Computed values

Formula, Space group, System, expt., Method, Remark, γ_surf [J/m^2]
C16 Zr2Ni(312) slab, #140, no spin, -, r²SCAN, -, 1.91
zinc-blende boron phosphide(311) slab, #216, -, -, r²SCAN, may be polar, 2.20
Ca3Ni4Ge4, I-43m, "(211) surface, no spin", -, r²SCAN, -, 1.22
GeC6P2H18Cl4(110) slab, #14, -, -, r2SCAN+rVV10, -, 0.17
Mg2ZrCu(001) slab, #129, -, -, r²SCAN, -, 0.85
zinc sulphate(112) slab, #82, -, -, r²SCAN, -, 0.52
Ti2MnOs(221) slab, #225, -, -, r²SCAN, -, 2.42
LaCuSn, P63/mmc, (20-23) surface, -, r²SCAN, -, 1.05
TaNb2B4(001) slab, #71, -, -, GGA-PBEsol, -, 3.32
hexagonal diamond silicon(0001) slab, #194, -, Si (Fd-3m): surface energy 1.24 J/m², r²SCAN, -, 1.80
Cu7S4(112) slab, #62, -, -, r²SCAN, -, 0.42
Au5GeO4, P21/c, (001) surface, -, r²SCAN, -, 0.46
Pd13B2(001) slab, #2, -, -, RPBE, -, 1.25
Zr4CoCu(111) slab, #97, -, -, r²SCAN, -, 1.87
ordered Hg0.25Zn0.75Se(110) slab, #215, -, -, LDA, -, 0.44
MgNiIr(013) slab, #74, -, -, r²SCAN, -, 1.92
arsenopyrite-type iridium pernitride(100) slab, -, -, -, r²SCAN, -, 1.77
Ti2AlSi3(113) slab, #38, -, -, r²SCAN, -, 1.72
WCo(11-21) slab, #194, no spin, -, GGA-PBEsol, -, 3.70
Sr6Nb2O11(-115) slab, #1, -, -, r²SCAN, -, 1.04
RuIn3Al8Sb12, P1, (101) surface, -, r2SCAN+rVV10, -, 0.69
calcium orthotellurate(12-32) slab, #148, -, -, r²SCAN, -, 1.27
SrPd5Sn3(130) slab, #63, -, -, RPBE, -, 0.69
Cr3GeN(100) slab, #113, -, -, GGA-PBEsol, -, 2.37